First-principles data

r2SCAN gives TaCo₂IrH [Pmma, #51] a density of 15.30 g/cm³, a cohesive energy of 5.59 eV/atom and a states at Fermi level of 0.196 per eV per atom.